1. low-cristobalite SiO₂(101) carrying 4.9 single silanol (≡Si–OH) sites per nm², etch step (*O)3GeF + H2O(g) → (*O)2GeF(OH) + *OH (H2O breaking the Ge-O back bond; Ge in place of the reacting Si atom), 1.63 nm² surface cell: HSE06-D3(BJ)//r²SCAN+rVV10 (remark: r2SCAN+rVV10 missed its lab check on barriers; a higher saddle may lie on the way) Ea (from the adsorbed state) 1.44 eV, energy of the transition state with respect to the infinitely separated reactants 0.77 eV, activation energy of the reverse reaction 0.76 eV
2. Si(111), with one H on each top Si atom, etch step (*Si)GeH(OH)2 → *Si(OH) + GeH(OH)(g) (GeH(OH) leaving), 1.15 nm² cell: RPBE//r²SCAN+rVV10 (remark: r2SCAN+rVV10 missed its lab check on barriers) reaction barrier 1.15 eV, overall Ea (max. rise from any state to a later one, incl. desorption) 1.15 eV
3. a-Si₃N₄ with an areal density of 4.3 per nm² for NH₂ and 4.3 per nm² for NH, reaction NH2* + benzaldehyde → N=C7H6* + H2O, 1.16 nm² supercell: HSE06-D3(BJ)//r²SCAN+rVV10 (remark: r2SCAN+rVV10 missed its lab check on barriers; its edge-sharing tetrahedra may be unusually reactive; one patch of a glass that a learned potential made; the saddle may be that of another motion; the slab has a lower form) activation barrier relative to the adsorbed state 1.73 eV, energy of the transition state with respect to the separated reactants 0.84 eV
4. otherwise clean Si₀.₅Ge₀.₅(001)(2×1) of an unrelaxed epilayer lattice-locked to silicon, −2.0% biaxial strain, reaction PH* → P* + H* (decomposition of an adsorbed fragment; the group's H moves to a surface Ge atom that is bonded to its site) bridging neighbouring atoms of two dimers in one row (Si and Si), 2.36 nm² surface cell: HSE06-D3(BJ)//r²SCAN+rVV10 (remark: r2SCAN+rVV10 missed its lab check on barriers; one random arrangement of the alloy; the reference surface relaxed to a lower form) activation energy Ea 1.36 eV, reverse reaction barrier 0.88 eV